Simulation summary

crystal & symmetry & system & method & remark & result \\
\hline
AgCuIn4 & P4/mmm & - & DFT-HSE06 & - & incompressibility 54 GPa \\
MoPt2Si3 & Pmc2_1 & neutral molybdenum self-interstitial, periodic cell with 24 atoms & DFT-r2SCAN & - & density of states within about 0.4 eV of the Fermi energy 0.280 states/eV per atom \\
Ba2SrBr6 & P31m & neutral barium self-interstitial, periodic cell with 27 atoms & DFT-r2SCAN & doubtful: the result may have an error that comes from the set-up or the analysis & displacement d_max of the most displaced host atom 1.206 Å \\
Sr5Au4Ge & P4/mmm & lanthanum at the strontium position (site 3 of 3), 1 out of 20 & HISS & - & density of states within about 0.4 eV of the Fermi energy 0.495 states/eV per atom \\
Sc6AlN7 & C2/m & (100) slab, 9.8 Å thick & HSEsol & - & conduction band minimum below the vacuum level 2.42 eV \\
WRu3 & I4/mmm & (100) slab, 3.8 Å thick & DFT-r2SCAN & - & density of states within about 0.2 eV of the Fermi energy 1.514 states/eV per atom \\
Ba2MgCu2 & P4/mbm & neutral missing barium atom, periodic cell with 40 atoms & DFT-PBEsol & - & density of states within about 0.4 eV of the Fermi energy 0.650 states/eV per atom \\
In2Ga2P3As & P3m1 & (11-20) slab, 8.0 Å thick & DFT-HSE06 & - & conduction band minimum below the vacuum level 3.49 eV \\
ordered ZnS0.875Se0.125 & P-4m2 & mercury at the zinc position (site 3 of 4), dopant: Hg, 6.25% & DFT-HSE06 & - & unit-cell edge length a 3.882 Å; c 21.95 Å; average bond length at the dopant site (4 nearest neighbors) 2.529 Å; volume change per atom 1.659 % \\
ZrSnS4 & Cm & 2D sheet, 1-layer & r2SCAN+D3(BJ) & - & conduction band minimum below the vacuum level 6.26 eV \\
Al2GeS & I-42d & (110) slab, 3.9 Å thick & DFT-r2SCAN & - & conduction band minimum below the vacuum level 3.60 eV \\
BaGa3 & - & (10-11) film, about 7 Å thick & DFT-PBEsol & - & density of states within about 0.2 eV of the Fermi energy 0.660 states/eV per atom \\
Sn2Ge3 & Cm & As substituting for Sn (site 1 of 4), 1 in 12 & DFT-PBEsol & - & ΔE_sub 0.46 eV \\
Ca4MgAg & P4/mmm & - & DFT-r2SCAN & - & unit-cell edge length a 3.792 Å; c 13.76 Å \\
SrNiTeO6 & P312 & (11-20) slab, 10.0 Å thick & DFT-PBEsol & doubtful: the cells may be in different spin or electronic states, so their differences needn't come from the stated change & surface energy per unit area 1.38 J/m2 \\
TaNb11 & Immm & (001) slab, 14.8 Å thick & DFT-r2SCAN & - & density of states within about 0.2 eV of the Fermi energy 1.002 states/eV per atom \\
Zr4Rh4InGa3 & Imm2 & - & LAK & doubtful: it includes the strain energy of another functional's geometry & ΔHf -0.68 eV atom⁻¹ \\
In2Ga4Te3S3 & - & antimony at the tellurium position (next to 1 Ga and 2 In) in a sheet, dopant: Sb, 16.7% & r2SCAN+D3(BJ) & - & theoretical largest spacing between adjacent energy levels near the Fermi level 0.999 eV; theoretical electronic gap between occupied and empty levels 0.000 eV \\
Ir2CoAl4 & R-3m & (0001) surface, 6.6 Å film & DFT-PBEsol & - & work function 4.40 eV \\
Sc3Te2S2 & C2/m & (110) slab, 10.7 Å thick & DFT-PBEsol & - & work function 4.42 eV \\
RuCo3Si8 & Fmmm & neutral missing cobalt atom (site 1 of 2), 24-atom supercell, referenced to the pure elements & r2SCAN+rVV10 & doubtful: it includes the strain energy of another functional's geometry & formation enthalpy 2.04 eV \\
CoPtNi6 & P-6m2 & neutral platinum-on-nickel antisite (site 2 of 2), periodic cell with 24 atoms & DFT-PBEsol & - & density of states within about 0.4 eV of the Fermi energy 1.459 states/eV per atom; spin polarisation in the vicinity of the Fermi level -63.87 %; total spin magnetic moment of the cell 17.7 Bohr magnetons; maximum local spin moment 1.893 Bohr magnetons \\
KNiIrCl6 & P312 & neutral Cl interstitial, 27-atom cell & DFT-PBEsol & doubtful: the moment doesn't fit the electron count, so bands are partly filled on this k-mesh & total spin magnetic moment of the cell 6.878 Bohr magnetons; maximum local spin moment 1.406 Bohr magnetons \\
RhTeCl & C2/m & 2D sheet, 2 monolayers & HSE06+D3(BJ) & - & CBM effective mass 0.44 m_e \\